Crystal	Symmetry	Functional	Mean field temperature [K]	Curie Weiss temperature [K]	Magnon bandwidth [meV]	Fastest magnon speed [km/s]	Slowest magnon speed [km/s]
Li2VCl4	Cmmm	r²SCAN+U	64	-68	11	6.0	0.67